Simulation summary

Calculations on a neutral Sb antisite on the P site in La2Ni2SbP (P-6m2, hexagonal) (24-atom cell) with DFT-PBEsol yield a DOS near E_F (about ±0.4 eV) of 0.603 states/eV per atom.
With DFT-r2SCAN, we obtain for a Hf-for-Sr substitution (11-fold site) in Sr6PtBi2 (P-62m, hexagonal) (1 in 18) a DOS near E_F (about ±0.4 eV) of 0.564 states/eV per atom.
Calculations on Hf2ZrVMn2Si4 (Cm) with DFT-HSE06 yield a DOS near E_F (about ±0.4 eV) of 0.361 states/eV per atom and a mixing enthalpy with respect to C2/m HfZrMnSi2 and C2/m HfVMnSi2 of 90.33 meV atom⁻¹.
Calculations on ZrNi6Ge6 (P-31m, trigonal) with r²SCAN+SOC yield a DOS near E_F (about ±0.4 eV) of 0.596 states/eV per atom.
With HSEsol+SOC, we obtain for CuAu3Li16 (I4/m) a DOS near E_F (about ±0.4 eV) of 0.302 states/eV per atom.
Calculations on Si substituting for Ga in Sc5Ga2Te (Fmmm) (1 in 8) with DFT (LDA) yield a DOS near E_F (about ±0.4 eV) of 1.216 states/eV per atom.
With rVV10, we obtain for a Br-for-S substitution (site 3 of 7) in TaMo3S7Se (P3m1, trigonal) (1 in 28) a DOS near E_F (about ±0.4 eV) of 0.145 states/eV per atom.
Calculations on a neutral As vacancy (4-fold site) in AlB3P2As2 (P3m1, trigonal) (32-atom cell) with DFT-PBEsol yield a DOS near E_F (about ±0.4 eV) of 0.177 states/eV per atom.
With rVV10, we obtain for Nb2MoVS8 (P-6m2, hexagonal) a DOS near E_F (about ±0.4 eV) of 0.487 states/eV per atom, a spin polarisation near the Fermi level of -7.18 % and a largest atomic spin magnetic moment of 0.879 μB.
With DFT-HSE06, we obtain for a Mo-for-W substitution in WCrMn4 (F-43m, cubic) (1 in 4) a DOS near E_F (about ±0.4 eV) of 0.876 states/eV per atom.
With DFT-PBEsol, we obtain for a La-for-Zr substitution in Al4Zr2C5 (R-3m, rhombohedral) (1 in 8) a DOS near E_F (about ±0.4 eV) of 0.218 states/eV per atom.
With DFT-r2SCAN, we obtain for a Pt-for-Fe substitution (site 2 of 4) in Sc3Fe8Ga (R3m, rhombohedral) (12.5% Pt) a DOS near E_F (about ±0.4 eV) of 0.660 states/eV per atom, a spin polarisation near the Fermi level of -28.51 %, a total spin magnetic moment of the cell of 13.96 μB and a largest atomic spin magnetic moment of 2.400 μB.